When In<sub>2</sub>AlSb<sub>3</sub> (space group No. 20) is calculated with GGA-PBEsol, the energy relative to the I-4m2 order is -4.741 meV/atom.